{"formula": "a-InGaZnO4 cooled at a rate of 270 × 10¹² K/s", "case": "In atom (bonded to 6 O; 3.32 Å from the defect) at an O vacancy (charge +2; the missing O was bonded to 1 In and 2 Zn; nearest metals Zn at 1.9 Å, Zn at 2.3 Å, In at 2.4 Å, Zn at 3.3 Å and In at 3.3 Å)", "xc": "HSE06 on r2SCAN geometries", "remark": "such values missed their lab check, which had only other elements; a learned potential made the glass", "¹¹⁵In NMR quadrupolar coupling parameter C_Q [MHz]": 174}